First-principles data

Q: What does r2SCAN on r2SCAN+rVV10 geometries give for a surface Co atom (bonded to 9 Co, and to F of the adsorbate; 0.1 Å above the adsorbate-free surface's top heavy atom; one of 3 alike) beside reacted CF2 (split into CF (on Co) and F (on Co)) on clean (0001) surface of cobalt (surface coverage 1.19 nm⁻²) (remark: other products may be lower)?
A: The ground-state Bader charge of Co is 0.20 e, the q_Bader(Co) with the core hole (hole charge included) is 0.06 e, the ground-state local spin moment of Co is 1.96 μB and the site-resolved Co spin moment after core-hole creation is 0.60 μB.